The (100) surface of HfZr5N5 in C2/m (9.6 Å film) was studied in HSE06, where its electron work function equals 2.89 eV.
Within r2SCAN+D3(BJ)-ATM, the (110) LiBa2RuO6 surface in Fm-3m, no. 225 (8.5 Å slab) is found to have an electron work function of 5.10 eV.